Computed values

According to DFT-LDA, wz-GaN:Li,Zr with 2.08% Li and 4.17% Zr as percentages of all cation sites (stress-free, one quasi-random Ga45Zr2LiN48 cell, uniform polarization reversal through the layered hexagonal structure) (remark: not checked against measurements) has a switching barrier of 404.9 meV per formula unit, an energy of the reversed state relative to the start, with the dopants left in place of -1.2 meV per formula unit and a spontaneous polarization (half the charge switched along c) of 133.8 μC/cm².
According to r2SCAN meta-GGA, Ca,Mo-codoped polar orthorhombic HfO₂ (Pca2₁) with 6.25% Ca and 6.25% Mo on the cation sites (stress-free, one quasi-random Hf28Ca2Mo2O64 cell, uniform polarization reversal through the tetragonal structure) (remark: not checked against measurements) has a switching barrier of 35.5 meV per formula unit, an energy of the reversed state relative to the start, with the dopants left in place of -8.7 meV per formula unit and a spontaneous polarization (half the charge switched along c) of 50.6 μC/cm².
According to RPA@r2SCAN on r2SCAN+rVV10 geometries, HfO₂ (Pca2₁) ((001) film at +1% biaxial strain, uniform polarization reversal with the polar and spacer layers swapping roles) (remark: not checked against measurements; the band's highest image may be no saddle) has a switching barrier of 93.4 meV per formula unit.
At the r2SCAN+rVV10 level, wurtzite-type AlN ((0001) film at +3% biaxial strain, lowest unconstrained path found for polarization reversal in 48 formula units) (remark: not checked against measurements) shows a switching barrier of 81.3 meV per formula unit.
According to r2SCAN meta-GGA, wurtzite AlN with Mg on 12.5% of the cation sites and Si on 12.5% of the cation sites (stress-free, one quasi-random Al36Mg6Si6N48 cell, uniform polarization reversal through the layered hexagonal structure) (remark: not checked against measurements) has a switching barrier of 234.9 meV per formula unit, an energy of the reversed state relative to the start, with the dopants left in place of -1.0 meV per formula unit and a spontaneous polarization (half the charge switched along c) of 134.4 μC/cm².
At the DFT-LDA level, polar orthorhombic (Pca21) ZrO₂ with Sb on 12.5% of the cation sites and compensating vacancies on 3.12% of the O sites (stress-free, one quasi-random Zr28Sb4O62 cell, lowest unconstrained path found for polarization reversal in 32 formula units) (remark: not checked against measurements; its saddle is one of uniform reversal) shows a switching barrier of 25.1 meV per formula unit.
At the HSE06 on r2SCAN+rVV10 geometries level, polar orthorhombic (Pca21) Hf₀.₅Zr₀.₅O₂ with La on 6.25% of the cation sites and compensating vacancies on 1.56% of the O sites ((111) film at -1% biaxial strain, one quasi-random Hf15Zr15La2O63 cell, uniform polarization reversal with oxygen crossing the cation planes, through Pbcm) (remark: not checked against measurements) shows a switching barrier of 158.9 meV per formula unit.
At the r2SCAN+rVV10 level, polar orthorhombic (Pca21) HfO2 with Ba on 3.12% of the cation sites and compensating vacancies on 1.56% of the O sites (stress-free, one quasi-random Hf31BaO63 cell, uniform polarization reversal with the polar and spacer layers swapping roles) (remark: not checked against measurements; another path to the same state is lower) shows a switching barrier of 98.1 meV per formula unit.
According to r2SCAN+rVV10, wurtzite AlN with Yb on 25% of the cation sites (stress-free, one quasi-random Al36Yb12N48 cell, lowest unconstrained path found for polarization reversal in 48 formula units) (remark: not checked against measurements) has a switching barrier of 69.6 meV per formula unit.
According to DFT-LDA, polar orthorhombic (Pca21) HfO₂ with Mn on 3.12% of the cation sites and compensating vacancies on 1.56% of the O sites (stress-free, one quasi-random Hf31MnO63 cell, uniform polarization reversal with oxygen crossing the cation planes, through Pbcm) (remark: not checked against measurements) has a switching barrier of 158.3 meV per formula unit, an energy of the reversed state relative to the start, with the dopants left in place of 0.0 meV per formula unit and a spontaneous polarization (half the charge switched along c) of 66.2 μC/cm².
According to HSE06 on r2SCAN+rVV10 geometries, ZrO₂:Te (Pca2₁, Te on 6.25% of cation sites) (stress-free, one quasi-random Zr30Te2O64 cell, uniform polarization reversal with oxygen crossing the cation planes, through Pbcm) (remark: not checked against measurements) has a switching barrier of 173.5 meV per formula unit.
At the DFT (PBEsol) level, polar orthorhombic (Pca21) Hf₀.₅Zr₀.₅O₂ with Sc on 6.25% of the cation sites and compensating vacancies on 1.56% of the O sites ((111) film at +2% biaxial strain, one quasi-random Hf15Zr15Sc2O63 cell, uniform polarization reversal with the polar and spacer layers swapping roles) (remark: not checked against measurements) shows a switching barrier of 30.8 meV per formula unit, an energy of the reversed state relative to the start, with the dopants left in place of 4.9 meV per formula unit and a spontaneous polarization (half the charge switched along c) of 44.9 μC/cm².